r²SCAN gives the (310) surface of La3Au3Bi4 (space group I-43d) a surface energy γ of 0.85 J/m².

r²SCAN predicts that LaPd2Ga2 (space group P4/nmm) has a heat of formation of -0.87 eV atom⁻¹.

r²SCAN predicts that Co2VSi (space group Fm-3m) has a K0 of 242 GPa.

r²SCAN gives Sc5Te3 (space group P6_3/mcm) a maximum local magnetic moment of 0.20 μB, a μ_0M_s of 0.00 T, an unsigned degree of spin polarisation at EF of 0.00 % and a ferromagnetic stabilization energy relative to the lowest competing magnetic order of -7 meV per magnetic atom.

As measured, RuS2 (Pa-3) has a smallest direct gap of 1.85 eV. HSE predicts that pyrite-type RuS2 (space group Pa-3) has a theoretical direct gap Eg^dir of 2.12 eV.

r²SCAN predicts that MnNi5 (space group Cmmm) has a heat of formation of -0.13 eV atom⁻¹.

Boltzmann equation in PET-MAD, on a structure that the potential relaxed and DFT didn't gives CaCu2S2 (space group P-3m1) (temperature: 300) an average phonon linewidth-to-frequency ratio at 300 K from the Boltzmann transport equation with a machine-learned interatomic potential of 8.90 %.

r²SCAN gives wurtzite-derived MgGeN2 a volume of 11.7 Å3/atom.